Calculated properties

vdW-DF2 predicts that Al2CrCuPt2Ti2 (#115) has a DOS near EF (about ±0.4 eV) of 0.512 states/eV per atom.
PBEsol gives C substituting for B in LaNi4B (P6/mmm) (1 in 6) a DOS near EF (about ±0.4 eV) of 0.580 states/eV per atom.
HSE06 gives As4Ni3PdSr2 (#115) a DOS near EF (about ±0.4 eV) of 0.435 states/eV per atom.
PBEsol predicts that an Ir_Sc^{0} center in Ga3Ir2Sc3 (#157) (supercell of 24 atoms) has a DOS near EF (about ±0.4 eV) of 0.637 states/eV per atom.
HSEsol predicts that a Cd_In center in In2Pd9Sb (#123) (1/8 substitution) has a DOS near EF (about ±0.4 eV) of 0.388 states/eV per atom.
r2SCAN gives a V_Pd^{0} center (site 1 of 5) in AgCrPd14 (#123) (supercell of 32 atoms) a DOS near EF (about ±0.4 eV) of 1.174 states/eV per atom, a DOS spin polarization near EF of 29.99 % and a largest local spin magnetic moment μ_spin of 3.410 μ_B.
PBEsol gives LaAg4 (Cmcm) a DOS near EF (about ±0.4 eV) of 0.582 states/eV per atom.
r2SCAN+SOC predicts that a V_Ga^{0} center (site 1 of 3) in AuGa4La2Rh3 (#115) (supercell of 30 atoms) has a DOS near EF (about ±0.4 eV) of 0.606 states/eV per atom.
OFR2 gives a neutral vanadium antisite on the Ni site in AlNi2V (#123) (supercell of 32 atoms) a DOS near EF (about ±0.4 eV) of 0.873 states/eV per atom.
LAK predicts that a neutral Ru vacancy (site 2 of 2) in NbWRu2O8 (Pmmm) (36-atom cell) has a DOS near EF (about ±0.4 eV) of 0.543 states/eV per atom.
HSEsol predicts that Al5Hf3HgNb6 (#38) (middle dopant pair) has a DOS near EF (about ±0.4 eV) of 0.515 states/eV per atom.
PBEsol predicts that a B_S center (6-fold site) in S4V3 (#176) (1/16 substitution) has a DOS near EF (about ±0.4 eV) of 0.567 states/eV per atom.
HSE06 gives a V_Au^{0} center (next to 6 Ag and 6 Au) in Ag6Au5Ga (#12) (supercell of 36 atoms) a DOS near EF (about ±0.4 eV) of 0.248 states/eV per atom.
r2SCAN gives In substituting for Si (next to 1 Si and 3 Sn) in Si2GeSn (R-3m) (1 in 16) a DOS near EF (about ±0.4 eV) of 0.085 states/eV per atom.
r2SCAN+rVV10 predicts that a V_Hf^{0} center in Co2HfP2 (#164) (supercell of 30 atoms) has a DOS near EF (about ±0.4 eV) of 0.649 states/eV per atom.
HSE06 predicts that a Co_Ni center (site 1 of 5) in AgNi12Sn3 (#123) (8.33% Co-doped) has a DOS near EF (about ±0.4 eV) of 0.260 states/eV per atom, a DOS spin polarization near EF of -5.07 %, a net spin magnetic moment per cell of 8.489 μ_B and a largest local spin magnetic moment μ_spin of 2.224 μ_B.
LDA gives S2Se2TiZr (#10) a DOS near EF (about ±0.4 eV) of 0.245 states/eV per atom.
PBEsol gives Nb substituting for Ta in TaMoCo5Pt (Amm2) (1 in 4) a DOS near EF (about ±0.4 eV) of 0.872 states/eV per atom, a DOS spin polarization near EF of -6.90 %, a net spin magnetic moment per cell of 7.007 μ_B and a largest local spin magnetic moment μ_spin of 0.497 μ_B.
HSE06 gives a V_N^{0} center (site 4 of 4) in C2N4NbTi5 (#156) (supercell of 48 atoms) (remark: doubtful: the cells may differ in a second way, such as a distortion that only some of them made, so their differences needn't come from the stated change) a DOS near EF (about ±0.4 eV) of 0.253 states/eV per atom.
optPBE-vdW gives Cu2MnGeSe4 (I-42m) a DOS near EF (about ±0.4 eV) of 0.181 states/eV per atom, a DOS spin polarization near EF of 14.07 % and a largest local spin magnetic moment μ_spin of 4.147 μ_B.
TM predicts that a neutral Ga vacancy (12-fold site) in Sc3IrGa5 (P31m) (27-atom cell) has a DOS near EF (about ±0.4 eV) of 0.452 states/eV per atom.
PBEsol predicts that an Y_Ti center in rock-salt NTi (1/16 substitution) has a DOS near EF (about ±0.4 eV) of 0.385 states/eV per atom.
r2SCAN gives GeIrZr (#62) a DOS near EF (about ±0.4 eV) of 0.521 states/eV per atom, an isotropic shear modulus μ (Hill approximation) of 97.49 GPa, an isotropic Young's modulus in the Voigt–Reuss–Hill (VRH) scheme of 251.5 GPa, a Poisson's ratio (Voigt–Reuss–Hill average) of 0.290, a longitudinal wave velocity of the polycrystalline aggregate of 5.296 km/s and an isotropic aggregate VS of 2.881 km/s.
SOGGA predicts that Ag4BaCa2La (#166) has a DOS near EF (about ±0.4 eV) of 0.715 states/eV per atom.
vdW-DF2 gives a Mn_Ti center (site 1 of 2) in C4TaTi3 (#65) (1/12 substitution) a DOS near EF (about ±0.4 eV) of 0.268 states/eV per atom, a DOS spin polarization near EF of -10.92 %, a net spin magnetic moment per cell of 1.955 μ_B and a largest local spin magnetic moment μ_spin of 1.965 μ_B.
HSE06 gives Se substituting for B in α-MoB2 (P6/mmm) (12.5% Se) a DOS near EF (about ±0.4 eV) of 0.208 states/eV per atom.
v2-sregTM predicts that CeMg2Si2 (#123) has a DOS near EF (about ±0.4 eV) of 1.032 states/eV per atom, a DOS spin polarization near EF of 53.94 % and a largest local spin magnetic moment μ_spin of 0.741 μ_B.
AM05 gives Co2CuVZr2 (#12) a DOS near EF (about ±0.4 eV) of 1.091 states/eV per atom and a mixing enthalpy with respect to R-3m Zr2VCo3 and R-3m Zr2VCu3 of 23.57 meV/atom.
r2SCAN predicts that a Hf_Sc^{0} center in Ga6HfSc (#123) (supercell of 32 atoms) (remark: doubtful) has a DOS near EF (about ±0.4 eV) of 0.315 states/eV per atom.
v2-sregTM gives Lu substituting for Sc in ScRuGa5 (P4/mmm) (1 in 4) a DOS near EF (about ±0.4 eV) of 0.366 states/eV per atom.
LAK predicts that a neutral Te-on-Hf antisite in HfZrCTe (P-3m1) (32-atom cell) has a DOS near EF (about ±0.4 eV) of 0.264 states/eV per atom.
MS0 gives a H_i^{0} center in Ba2BiO6Yb (#148) (supercell of 30 atoms) a DOS near EF (about ±0.4 eV) of 0.155 states/eV per atom.